Computed values

Task: estimate the GGA-PBE result for the (10-11) surface of C in R-3 (13.4 Å film, hydrogen-capped).
Answer: E<sub>vac</sub> − E<sub>VBM</sub> 3.98 eV

Q: What does PET-OMAD-S (machine-learned potential) give for tetragonal Ge<sub>3</sub>Sn in No. 115?
A: The K<sub>0</sub> is 55 GPa.

Task: estimate the r²SCAN+rVV10 result for the (10-10) surface of TiNbC2 in R-3m (5.4 Å film).
Answer: workfunction 4.12 eV

Task: estimate the DFT-LDA result for Cr2MoWN4 in Fmm2 (remark: doubtful).
Answer: N(E) within ~0.4 eV of E<sub>F</sub> 0.613 states/eV per atom and enthalpy of mixing ΔH<sub>mix</sub> from the Pmm2 end members CrWN<sub>2</sub> and CrMoN<sub>2</sub> -2.186 meV atom⁻¹

Task: estimate the GGA-PBE result for neutral Mn on the Ni site (site 2 of 2) in rhombohedral MnNi<sub>6</sub>O<sub>8</sub> in No. 166 (30-atom cell).
Answer: largest atomic spin magnetic moment 3.752 Bohr magnetons

Task: estimate the GGA-PBE result for the (11-20) rhombohedral CN<sub>3</sub>Ti<sub>4</sub> surface in No. 166 (4.5 Å film).
Answer: workfunction 3.55 eV

Task: estimate the HSE result for In2AlGaAs3Sb in Pm (remark: doubtful: the step to a band edge, which was taken from another method's bands, may not hold here).
Answer: theoretical HOMO-LUMO gap 0.157 eV

Task: estimate the GGA-PBE result for neutral Ga on the Al site (next to 2 As and 2 P) in orthorhombic Al<sub>3</sub>As<sub>2</sub>GaPSb in No. 38 (32-atom cell).
Answer: average outward relaxation of the first-neighbor shell around the defect 0.014 angstrom and max. displacement of host atoms 0.016 angstrom

Task: estimate the r²SCAN0 result for rhombohedral PbSSeSn in No. 160 (remark: doubtful: the step to a band edge, which was taken from another method's bands, may not hold here).
Answer: theoretical largest spacing between adjacent energy levels near the Fermi level 0.557 eV and theoretical HOMO-LUMO gap 0.557 eV

Task: estimate the GGA-PBE result for the (0001) hexagonal Co<sub>3</sub>Ir surface in No. 194 (6.2 Å film).
Answer: N(E) within ~0.2 eV of E<sub>F</sub> 1.263 states/eV per atom, spin polarisation near the Fermi level -32.73 % and largest atomic spin magnetic moment 1.650 Bohr magnetons

Task: estimate the PET-OMAD-S (machine-learned potential) result for Hf substituting for Zr in rhombohedral AgZr in No. 166 (1 in 16).
Answer: substitutional energy 0.07 eV

Task: estimate the PBE0@PBE result for a neutral Mg-on-Zn antisite in MgZnO2 in R-3m (28-atom cell).
Answer: theoretical largest spacing between adjacent energy levels near the Fermi level 5.364 eV and theoretical HOMO-LUMO gap 5.364 eV
Experiment gives Mg0.5Zn0.5O (alloy) a band gap of 4.5 eV (film).

Task: estimate the GGA-PBEsol result for the (100) rutile O<sub>2</sub>Ti surface in No. 136 (11.5 Å film).
Answer: electron affinity 5.54 eV
In the lab, O2Ti (rutile, P42/mnm) shows an electron affinity of 4 eV (single crystal, vacuum-reduced n-type, derived using Au work function 4.9 eV, Au Schottky barrier height).

Q: What does GGA-PBEsol give for a neutral vacancy on the Nb sublattice in ferroelectric LiNbO<sub>3</sub> (40-atom cell)?
A: The theoretical largest spacing between adjacent energy levels near the Fermi level is 2.087 eV and the theoretical HOMO-LUMO gap is 0.000 eV.
Experiment gives undoped LiNbO3 (trigonal, R3c) a band gap of 4.0 eV.

Task: estimate the rigid-ion Morse (force field) result for Sr2TiSnO6 in I4/m (remark: doubtful).
Answer: average volume per atom 12.7 Å3/atom

Q: What does r²SCAN give for a two-dimensional structure of Hf<sub>3</sub>S<sub>7</sub>SeZr?
A: The formation energy from the elements is -1.78 eV atom⁻¹.

Q: What does PET-MAD-S 1.6 (machine-learned potential) give for the (11-20) hexagonal AlCu surface in No. 187 (8.4 Å film)?
A: The surface energy per unit area is 1.34 J/m^2.

Q: What does r²SCAN give for the (001) B1 CaSe surface (14.7 Å film) (remark: doubtful: it includes the strain energy of another functional's geometry)?
A: The surface energy per unit area is 0.43 J/m^2.

Q: What does GGA-PBEsol give for a neutral vacancy on the In sublattice (site 6 of 6) in orthorhombic AsIn<sub>2</sub>P in No. 25 (24-atom cell)?
A: The average outward relaxation of the first-neighbor shell around the defect is -0.590 angstrom and the max. displacement of host atoms is 0.615 angstrom.

Q: What does GGA-PBEsol give for hexagonal BGaSiTi<sub>6</sub> in No. 174?
A: The density is 5.003 g/cm³, the avg. NN distance r<sub>NN</sub> is 2.479 angstrom, the lattice parameter a is 6.804 angstrom, the length of lattice vector c is 3.277 angstrom, the mean interatomic distance between silicon and its 9 nearest neighbouring atoms is 2.625 angstrom and the mean interatomic distance between gallium and its 9 nearest neighbouring atoms is 2.687 angstrom.

Task: estimate the GGA-PBE result for orthorhombic I<sub>3</sub>InPb in No. 63.
Answer: density 5.430 g/cm³, avg. NN distance r<sub>NN</sub> 3.301 angstrom, lattice parameter a 4.682 angstrom, lattice parameter b 15.38 angstrom, length of lattice vector c 11.94 angstrom and mean interatomic distance between indium and its 8 nearest neighbouring atoms 3.712 angstrom

Task: estimate the PBE+D4 result for SrAl2Si2 in P-3m1 (remark: doubtful: it includes the strain energy of another functional's geometry).
Answer: formation energy from the elements -0.26 eV atom⁻¹

Task: estimate the r²SCAN result for the (10-10) AlN surface (8.1 Å film).
Answer: theoretical energy gap 3.08 eV
When bulk AlN (wurtzite, P63mc) is measured, the band gap is 6.28 eV (300 K).

Q: What does DFT-LDA give for the (110) tetragonal AgTi surface in No. 129 (4.0 Å film)?
A: The workfunction is 4.22 eV.